DFT results

| formula | system | theory | remark | thermodynamically stable charge state over the entire 1L-WS2 band gap [e] |
|---|---|---|---|---|
| O dangling bond (backed by three Hf) with Cl in place of the O near the interface of amorphous HfO2 on monolayer WS2 | in the amorphous HfO2, 1.9 Å away from interface 1 | HSE06+D3(BJ) | one site in one model; shallow levels aren't counted | 0.00 |